{"formula": "TaNbRu", "sg": "I4mm", "xc": "DFT-HSE06", "formation energy per atom [eV atom⁻¹]": -0.4}
{"formula": "BaZnO2 (barium zinc oxide)", "sg": "Cmcm, #63", "xc": "DFT (LDA)", "formation energy per atom [eV atom⁻¹]": -2.5}
{"formula": "GaZn2AgBa", "sg": "Imm2, #44", "xc": "MACE-MPA-0 (machine-learned potential)", "formation energy per atom [eV atom⁻¹]": -0.3}
{"formula": "GeSb2Te4", "sg": "R3m", "xc": "r2SCAN+rVV10", "formation energy per atom [eV atom⁻¹]": -0.1, "experiment": "GeSb2Te4 (layered tetradymite-like, R-3m): formation enthalpy = -79.14 kJ/mol (298 K, silver-saturated, extrapolated from 455-505 K, EMF of galvanic cells)"}
{"formula": "Hg3STe2", "sg": "Imm2", "xc": "PET-MAD-S 1.6 (machine-learned potential)", "formation energy per atom [eV atom⁻¹]": -0.2}
{"formula": "ZnRh2Ba2", "sg": "R-3m, #166", "xc": "DFT-HSE06", "formation energy per atom [eV atom⁻¹]": -0.4}
{"formula": "Ta4AsP7", "sg": "P1", "xc": "GAM", "formation energy per atom [eV atom⁻¹]": -0.3}
{"formula": "Ni2PdSn", "sg": "P63/mmc", "xc": "LAK", "formation energy per atom [eV atom⁻¹]": 0.0}
{"formula": "InRhIrTa", "sg": "I-4m2, #119", "xc": "DFT-HSE06", "formation energy per atom [eV atom⁻¹]": -0.6}
{"formula": "CuIr2Ta", "sg": "I4/mmm, #139", "xc": "r2SCAN+SOC", "formation energy per atom [eV atom⁻¹]": -0.5}
{"formula": "TiZr2HfN4", "sg": "Pmm2, #25", "xc": "vdW-DF2", "remark": "doubtful: it includes the strain energy of another functional's geometry", "formation energy per atom [eV atom⁻¹]": -1.8}
{"formula": "Ca2N2H", "sg": "C2/c, #15", "xc": "r2SCAN+SOC", "remark": "doubtful: it includes the strain energy of another functional's geometry", "formation energy per atom [eV atom⁻¹]": -0.7}
{"formula": "SiGe5N8", "sg": "Cc", "xc": "PET-MAD-S 1.6 (machine-learned potential)", "formation energy per atom [eV atom⁻¹]": -0.4}
{"formula": "Pt3RhIr2Ti2", "sg": "Fmmm, #69", "xc": "DFT-r2SCAN", "formation energy per atom [eV atom⁻¹]": -0.8}
{"formula": "LaY5N6", "sg": "C2/m, #12", "xc": "DFT-PBEsol", "formation energy per atom [eV atom⁻¹]": -1.7}
{"formula": "CuAgCl6", "sg": "P312, #149", "xc": "SevenNet-l3i5 (machine-learned potential)", "formation energy per atom [eV atom⁻¹]": -0.2}
{"formula": "Y3ZrN4", "sg": "Cmmm", "xc": "DFT-r2SCAN", "formation energy per atom [eV atom⁻¹]": -2.0}
{"formula": "Ga3AlRu4", "sg": "Im-3m, #229", "xc": "DFT-r2SCAN", "formation energy per atom [eV atom⁻¹]": -0.4}
{"formula": "Cs2SiH6", "sg": "Fm-3m", "xc": "AM05", "formation energy per atom [eV atom⁻¹]": -0.3}
{"formula": "Hg2ZnO3", "sg": "Cc, #9", "xc": "MACE-MPA-0+D3(BJ) (machine-learned potential)", "formation energy per atom [eV atom⁻¹]": -0.7}
{"formula": "SnInYSrO6", "sg": "R3, #146", "xc": "DFT-HSE06", "formation energy per atom [eV atom⁻¹]": -2.4}
{"formula": "Mg3Te2Se", "sg": "Immm, #71", "xc": "SevenNet-0 (machine-learned potential)", "formation energy per atom [eV atom⁻¹]": -0.9}
{"formula": "In2GaAsP2", "sg": "I-4m2", "xc": "r2SCAN+SOC", "formation energy per atom [eV atom⁻¹]": -0.4}
{"formula": "Y10PN", "sg": "P2/m, #10", "xc": "AM05", "remark": "doubtful: it includes the strain energy of another functional's geometry", "formation energy per atom [eV atom⁻¹]": -0.5}